Computed values

HSE06 predicts that As on Ge's site next to a vacancy of Ge in diamond-cubic Ge (space group Fd-3m) (at the measured lattice, charge -2, spin 1/2, about Cs symmetry, nucleus: Ge with 4 Ge at 2.45 to 2.46 Å, 4.28 Å from the atom with the most spin, mean of 2 alike) (remark: probably depends on the cell's size; sensitive to the k-mesh; the isotropic part lacks core polarization) has a smallest-magnitude principal value of the ⁷³Ge hyperfine tensor of -3.28 MHz, an intermediate-magnitude principal value of the ⁷³Ge hyperfine tensor of -3.39 MHz and a principal component of A(⁷³Ge) with the largest absolute value of -6.95 MHz.